ordered Sn₀.₅Ge₀.₂₅Si₀.₂₅ [Pmm2, No. 25]; AM05; lowest q = 0 optical phonon frequency ν_opt (minus sign if imaginary) 52.14 cm-1